Computed values

Task: estimate the r²SCAN+U result for Fe8Ti3O18 in C2/m.
Answer: spin-spiral period length 2π/q 8 Å, canting angle from collinear alignment of the spin spiral's closest spins that rotate relative to each other 47 degrees and spin rotation per unit length along the spiral propagation direction 436 ° per nm